Calculated properties

formula; system; method; remark; photon energy at which the O K-edge absorption cross section first reaches 0.25 Mb [eV]; O K-edge XAS centroid (528–548 eV) [eV]; photon energy of the 1st of 2 absorption maxima at the oxygen K edge [eV]; position of the 2nd of 2 oxygen K-edge absorption peaks [eV]
low-density a-InGaZnO₄ (ρ = 5.24 g/cm³); "O atom (neighbours Ga at 1.84 Å (which has 4 O), Zn at 1.94 Å (4 O), In at 2.08 Å (5 O); 3.29 Å from the defect) at an O vacancy (charge 0; the missing O was bonded to 1 In, 1 Ga and 1 Zn; nearest metals Zn at 1.6 Å, Ga at 1.8 Å, In at 2.5 Å, Zn at 2.6 Å and In at 3.1 Å), spectrum broadened by 1 eV, photon energies calibrated using the experimental ZnO peak"; LAK with a full core hole on r²SCAN geometries; "such values missed their lab check; a learned potential made the glass"; 532.11; 538.23; 535.9; 542.1